Calculated properties

| compound | space group | system | method | remark | heat of formation [eV atom⁻¹] |
|---|---|---|---|---|---|
| lutetium tantalum niobium oxide Lu2TaNbO8 | C2 | - | DFT-PBEsol | - | -3.28 |
| Fe2Ga2S5 | P63/mmc | sheet, 1 layer | DFT-HSE06 | not the ground state; doubtful: it includes the strain energy of another functional's geometry | -0.78 |
| InSbGeTe4 | R3m | ultrathin sheet, 1L | DFT (LDA) | - | -0.12 |
| LiBa3SrB3N6 | R-3m | - | DFT (LDA) | doubtful: it includes the strain energy of another functional's geometry | -1.42 |
| ZrSnGeSiO8 | P1 | - | MACE-MPA-0 (machine-learned potential) | - | -2.35 |
| Sr-Ru-Ga compound Sr2RuGa | R3m | - | OFR2 | doubtful: it includes the strain energy of another functional's geometry | -0.19 |
| strontium calcium platinum boride SrCaPt8B2 | P6/mmm | - | DFT (LDA) | doubtful: it includes the strain energy of another functional's geometry | -0.68 |
| ullmannite-type IrSbSe | - | - | BLYP | doubtful: it includes the strain energy of another functional's geometry | -0.22 |